| compound | symmetry | case | functional | remark | result |
|---|---|---|---|---|---|
| titanium disilicide | No. 70 | germanium atoms randomly occupying silicon lattice sites, 9% of Si sites, equivalent to 6.2 per 100 total lattice sites, no thermal vibrations, isotropic average | PBEsol + Kubo-Greenwood | not checked against measurements; the extrapolation to zero broadening is over 20% unsure; unreliable and perhaps mostly an artifact, as the method gives even the perfect crystal a sizable resistivity | ρ<sub>res</sub> 3.2 uOhm cm; ρ<sub>res</sub>/c (c = defect concentration) 0.52 μΩ cm per % of sites |
| CCHCHC* → CHCHC* + C* step on the Al-terminated (001) facet of θ-CuAl<sub>2</sub> | - | - | rev-vdW-DF2 | - | carbon–carbon distance in the transition structure (bond being broken) 2.19 Å; magnitude of the TS imaginary frequency with the slab atoms held fixed 309 cm^-1; Bader charge on the adsorbate in the transition state (net) -4.60 e; zero-point vibrational energy correction to the forward reaction barrier -0.07 eV |
| tetragonal (P42/nmc) ZrO2 with Ba on 6.25% of the cation sites and compensating vacancies on 3.12% of the O sites | - | clamped to the polar phase's (111) plane at -2% biaxial strain, in its own lowest orientation, one quasi-random Zr30Ba2O62 cell | r2SCAN+rVV10 | the tetragonal cell is distorted, and is tetragonal only on average | mean net Bader charge of Ba 1.54 e; mean net Bader charge of Zr 2.68 e; mean net Bader charge of O -1.35 e |
| gaseous ZrFCl⁺ | - | doublet, cation of: chlorofluorozirconium | ωB97X-D3(BJ) | - | harmonic normal-mode frequency no. 1 of 3 counted from the lowest 109 cm^-1; harmonic normal-mode frequency no. 2 of 3 counted from the lowest 470 cm^-1; harmonic normal-mode frequency no. 3 of 3 counted from the lowest 742 cm^-1 |
| palladium–cadmium neutral-atom pair in isolation | - | lowest-energy electronic solution found, classical scattering integral over the repulsive part of the pair potential, energy as E<sub>CM</sub> | scalar-relativistic MP2 | not checked against measurements | momentum-transport cross section for collisions at 100 eV 5.27 Å²; momentum-transport cross section for collisions at 300 eV 3.38 Å² |
| oxidation of the Ge-Ge bond in the SiGe cluster model GeH(SiH<sub>3</sub>)<sub>2</sub>-GeH<sub>3</sub> by aqueous H<sub>2</sub>O<sub>2</sub> | - | 3 extra explicit waters, c(etchant) = 1 mol/L, oxidation in one step | PBE0-D3(BJ)/SMD//B3LYP-D4 | this method missed its lab check; B3LYP-D4 and ωB97M-V disagree, so the saddle may be misplaced; ωB97M-V's barriers for Ge and SiGe are far above those from measured etch rates | largest free energy barrier at 25 °C measured from the reactants or any preceding minimum 159.3 kJ mol⁻¹; log10(k<sub>Eyring</sub>/s⁻¹) per bond at 25 °C with 1 mol/L etchant -15.1 |
| SiH<sub>2</sub>Cl<sub>2</sub> on (2×1) Si<sub>0.5</sub>Ge<sub>0.5</sub>(100) with the dimer dangling bonds saturated by chlorine, one Cl per dimer atom | - | molecular adsorbate, areal density 0.82 nm⁻² | rev-vdW-DF2//r2SCAN+rVV10 | not checked against measurements; one random arrangement of the alloy | adsorption energy E<sub>ads</sub> (negative = exothermic) -0.22 eV |
| reaction [TiOF<sub>4</sub>]²⁻ + HF ⇌ [TiF<sub>5</sub>(OH)]²⁻ in aqueous solution | - | - | r2SCAN-D4/SMD//B3LYP-D4 with no outer waters | not checked against measurements, and ωB97M-V/SMD's mean absolute error on binding constants is 8.1 log units | log10 equilibrium constant (25 °C) 10.5 |